Computed values

Task: estimate the TASK on r2SCAN+rVV10 geometries result for HfS2 (P-3m1) with P on 5.56% of the S sites (1.7×10²¹ cm⁻³) (bulk layered crystal, periodic array of neutral dopants, at the undoped r2SCAN+rVV10 lattice, no spin-orbit coupling) (remark: the same calculation in HSE06 missed its lab check).
Answer: rigid-band optical effective mass of the undoped host along the c axis at the same hole density 0.657 m0 and optical effective mass perpendicular to the c axis of the undoped host in the rigid-band approximation at the same hole concentration 1.23 m0

Task: estimate the DFT-PBEsol result for Sn at the Σ5 (001) twist boundary in face-centred cubic Ir (0.74 nm² per solute atom) (remark: the same calculation in r2SCAN missed its lab check).
Answer: E$_{seg}$ at the most favorable segregation site, relative to a substitutional site in bulk Ir (negative if bound) -0.93 eV

Q: What does HSE06-D3(BJ)//r2SCAN+rVV10 give for the etch step (*O)SiF3 + CF3(g) → *O• + SiF3(CF3)(g) (CF3• breaking the last Si-O back bond, from the Si side; once the site has reacted with 1 HF) on amorphous SiO2 with 4.1 F per nm² (at a site where one Si atom starts bonded to F at 1.56, F at 1.56, F at 1.57, O at 1.60 Å, 1.45 nm² cell) (remark: this method missed its lab check on barriers; one patch of a glass that a learned potential made; one site of one small amorphous model; semilocal DFT tends to lower or remove radicals' barriers; the surface is metastable, as it has a lower form)?
A: The barrier height measured from the adsorbed state is 2.95 eV, the energy of the TS referenced to the separated reactants is 2.70 eV, the reverse activation energy from the adsorbed products is 0.28 eV and the largest cumulative energy rise from any state to a later one on the reaction and desorption pathway is 2.95 eV.

Task: estimate the DD-PBE0 on HSE06 geometries result for Ti$_{Hf}$-V$_{O}$ in hafnon (hafnium(IV) silicate) (charge -2, spin 1, about Cs symmetry, nucleus: Hf with 7 O at 2.07 to 2.27 Å, 3.28 Å from the atom with the most spin) (remark: hardly checked against measurements for such a metal; the isotropic part lacks core polarization).
Answer: ¹⁷⁷Hf Fermi contact hyperfine interaction 6.94 MHz and axial part (A∥ − A$_{iso}$)/2 of the ¹⁷⁷Hf hyperfine tensor 1.41 MHz

Task: estimate the DFT-HSE06 result for Ge$_{Al}$-V$_{O}$ in α-aluminum(III) oxide (total magnetic moment 1 μB for q = +2 and 0 μB for q = +1) (remark: one charge is never the lowest (negative U); such values missed their lab check).
Answer: luminescence band width at 0 K for capture of an electron by the defect with charge +2 0.65 eV

Task: estimate the r2SCAN on HSE06 geometries result for Sc$_{Hf}$-W$_{Hf}$ in monoclinic hafnium(IV) oxide in P2$_1$/c (charge -1, spin 1, about C1 symmetry, nucleus: O with 2 Hf at 2.04 to 2.10 Å and 1 W at 2.06 Å, 2.06 Å from the atom with the most spin) (remark: in a test radical the isotropic part was over 25% off the all-electron value).
Answer: ¹⁷O Fermi contact term -2.41 MHz and uniaxial hyperfine constant b of the oxygen-17 nucleus (A∥ = a + 2b) -2.85 MHz

Task: estimate the ωB97X-D3(BJ) result for the gas-phase protolysis PtF6 + HI → PtF5I + HF.
Answer: R_Pt–F (reacting bond in reactant 1) 1.82 angstrom, Mayer bond order of the reacting Pt-F bond in the first reactant 0.93, q$_{Hirshfeld}$(Pt) in the first reactant 1.05 e, second reactant's reacting H–I bond length 1.61 angstrom and Mayer bond order of the reacting H-I bond in the second reactant 0.99

Task: estimate the non-spin-polarized r2SCAN+rVV10//rev-vdW-DF2 in VASP result for the reaction SiH4* + F* → SiH3* + HF* on HfSi(210) (remark: the same calculation in rev-vdW-DF2 missed its lab check; these minima needn't be the lowest).
Answer: forward activation energy from the local minimum immediately preceding the transition state 1.824 eV and reverse barrier from the local minimum just after the transition state 0.111 eV

Q: What does DFT-HSE06 give for Ru on Ti's site in rhombohedral BaTiO3 in R3m (remark: less sure for a partly filled d or f shell; the host's gap is unsure)?
A: The (+3/+2) thermodynamic transition level above the valence band edge is 0.35 eV, the (+3/+2) thermodynamic transition level below the conduction band edge is 3.81 eV, the (+2/+1) thermodynamic transition level above the valence band edge is 0.63 eV, the (+2/+1) thermodynamic transition level below the conduction band edge is 3.53 eV, the (+1/0) thermodynamic transition level above the valence band edge is 2.04 eV and the (+1/0) thermodynamic transition level below the conduction band edge is 2.12 eV.

Q: What does DFT-HSE06 give for interstitial O in non-crystalline In-Ga oxide of metal ratio In:Ga = 3:1 (remark: a learned potential made the glass; not checked against measurements; it may sooner change its charge at most sites; a lower hop is often missed)?
A: The standard deviation over sites of the lowest single-hop barrier (charge 0, the O-O bond passes to another pair of O) is 0.15 eV.

Task: estimate the LAK + Landauer transport result for Cl at the Σ3(111)[1-10] coherent twin boundary in fcc Rh (substituted for Rh, areal solute concentration 5.33 atoms/nm²) (remark: the same calculation in r2SCAN missed its lab check on pure metals' clean boundaries; may not be converged).
Answer: additional specific resistance due to the solute 0.3 fΩ m², area-specific resistance 0.367 fΩ m², mean electron reflection probability 45.0 % and area-normalized Landauer conductance 1.227 ×10¹⁵ S/m²

Q: What does rev-vdW-DF2//r2SCAN+rVV10 give for the reaction H2(g) + Cl* → H* + HCl(g) (exchange with a surface group; the molecule's H atom bonds to the surface group's Cl atom, and the rest of the molecule stays on the surface) at a surface Ga atom on otherwise adsorbate-free GaN(10-10) surface (H on an adjacent N, 1.32 nm² surface cell) (remark: not checked against measurements; the products lie above the transition state; the saddle covers only part of the step)?
A: The ΔE‡ (from the adsorbed state) is 0.57 eV, the apparent barrier referenced to separated reactants is 0.44 eV and the max(E$_j$ − E$_i$) over all states i and later states j of the reaction path, including the desorbed state is 1.27 eV.

Task: estimate the rev-vdW-DF2 result for a 2-atom Nb cluster on Si(100)-(2×1), with one H on each dimer atom (lowest form found, including any reaction with the surface) (remark: the same calculation in r2SCAN+rVV10 missed its lab check; an atom lies within the surface; the lowest form lies wholly beneath the top layer; it reacts with the surface, and a lower structure may well be missing; the program warned about an electronic state).
Answer: E$_b$ = (E$_{slab}$ + n E$_{atom}$ − E$_{cluster}$/slab)/n 5.21 eV

Task: estimate the DFT-HSE06 result for H_i near the Al$_2$O$_3$/InAs(001) interface with In termination (7.1 Å into the InAs from interface 1, the upper cation-terminated (001) face of InAs against Al2O3, bonded to 1 As at charge +1, bonded to 1 In at charge -1) (remark: one site in one model; shallow levels aren't counted).
Answer: charge state stable throughout the band gap of InAs 1 e

Task: estimate the harmonic transition-state theory on r2SCAN+rVV10//rev-vdW-DF2 result for SiI$_2$N(CH$_3$)$_2$* → SiIN(CH$_3$)$_2$* + I* on the Si/Ti-terminated C54-TiSi$_2$(131) surface (lattice parameters a < b < c) (remark: the same calculation in rev-vdW-DF2 missed its lab check on barriers; an adsorbate has partly split; no saddle was found on the path).
Answer: log10 k$_f$(200 °C) in s⁻¹ 12.9, log10 k$_f$(300 °C) in s⁻¹ 13.0 and log10 k$_f$(400 °C) in s⁻¹ 13.1

Q: What does r2SCAN+rVV10 give for free-standing defect-free H-phase WSe$_2$ monolayer with one Ag adatom, at 4% biaxial tensile strain (remark: not checked against measurements)?
A: The out-of-plane migration barrier through the layer from the landing site is 2.33 eV.

Q: What does LAK on r2SCAN geometries give for a Ga atom (bonded to 4 O at 1.84 to 1.89 Å) in amorphous indium-gallium oxide (1:1 In:Ga) (no defects, quench #6) (remark: such values missed their lab check; a learned potential made the glass)?
A: The NQCC C_Q for Ga-71 is 17.5 MHz.

Q: What does r2SCAN+rVV10 give for one HF molecule in non-crystalline SiOₓ of composition x = 1.75 (Si$_{40}$O$_{70}$ cell) (at rest in the deepest energy well of a single cell, centered 2.61 Å from the closest atom of the undisturbed matrix, with a closest contact of 1.67 Å between H and O) (remark: the glass is a bond-switching model)?
A: The highest harmonic normal-mode frequency of the gas species with the glass network fixed is 3470 cm-1, the 2nd highest harmonic frequency of the guest (host atoms fixed) is 740 cm-1, the 3rd highest harmonic frequency from the guest-only partial Hessian is 700 cm-1, the 4th highest harmonic normal-mode frequency of the gas species with the glass network fixed is 210 cm-1, the 5th highest harmonic normal-mode frequency of the gas species with the glass network fixed is 100 cm-1 and the 6th highest harmonic normal-mode frequency of the gas species with the glass network fixed is 90 cm-1.

Q: What does DFT-r2SCAN give for S migration by the interstitial mechanism in Pt in Fm-3m (at the highest saddle for diffusion in three dimensions, S next to 5 Pt) (remark: run without spin, though r2SCAN would give the crystal moments)?
A: The nearest S–Pt separation is 2.09 angstrom, the separation of the sulfur atom from the closest ideal S-neighboring platinum lattice site is 1.55 angstrom and the S hop length is 1.71 angstrom.

Task: estimate the DFT-HSE06 result for a vacancy of Ca in CaF2 in Fm-3m (net spin 1 μB at charge -1 and 0 μB at charge -2).
Answer: (−1/−2) thermodynamic transition level above the valence band edge 1.86 eV and (−1/−2) thermodynamic transition level below the conduction band edge 7.59 eV

Q: What does HSE06 ΔSCF on r2SCAN geometries give for Se$_{S}$-V$_{S}$ in 2H-moly disulfide in P6$_3$/mmc (2H polytype, at the measured lattice, charge 0, atom: Mo with 4 S at 2.36 to 2.39 Å and 1 Se at 2.51 Å, 2.4 Å from the defect) (remark: such values missed their lab check, which had only other elements)?
A: The Mo 3d core-level binding energy shift from the defect-free crystal is -0.19 eV.

Task: estimate the r2SCAN+rVV10 result for an anatase TiO$_2$ supercell of 16 formula units with 1 In and 1 Sb substituting for Ti (most favorable arrangement found, P1 symmetry, no external stress) (remark: not checked against measurements).
Answer: average Ti–ligand bond length 1.948 angstrom, effective coordination number (ECN) of titanium 5.9, average Sb–ligand bond length 1.964 angstrom, effective coordination number (ECN) of antimony 6, average In–ligand bond length 2.100 angstrom and effective coordination number (ECN) of indium 5.9

Task: estimate the TASK result for a V_O–S complex near the o-Hf$_{0.5}$Zr$_{0.5}$O$_2$(100)/a-SiO$_2$ interface (0.3 Å beyond interface 1, inside orthorhombic Hf$_{0.5}$Zr$_{0.5}$O$_2$) (remark: one site in one model; shallow levels aren't counted; the passivant doesn't stay bonded at the defect; the defect moves or rebonds away from this site; includes a wider rearrangement of the stack; a more oxidized form may be more stable; a charge that is stable in HSE06 wasn't tried in r2SCAN; its depth differs with its charge).
Answer: lowest-energy charge state with the Fermi level at the valence-band maximum of orthorhombic Hf$_{0.5}$Zr$_{0.5}$O$_2$ 6 e and stable charge state with the Fermi level at the CBM of orthorhombic Hf$_{0.5}$Zr$_{0.5}$O$_2$ -1 e

Q: What does PBEsol ΔSCF on r2SCAN+rVV10 geometries give for a Cl atom (bonded to W; Cl-W 2.29 Å) of intact adsorbed WCl5 on Mo(110) with one threefold-site O atom per two top-layer Mo atoms (2×1 periodicity) (coverage = 0.89/nm2) (remark: its lab check passed, but had no case like this; partly dissociated, with a bond stretched by over 18%; at best metastable, as a reacted form is lower)?
A: The E$_B$(Cl 2p3/2) (E$_F$ = 0, calibrated to one experimental line) is 198.06 eV.